Task: estimate the scalar-relativistic LDA result for an isolated neutral He–Se atom pair (most stable electronic state found within the spin-unrestricted approach) (remark: unlike r2SCAN's).
Answer: number of excess majority-spin electrons at a distance of 1.8 Å 0.00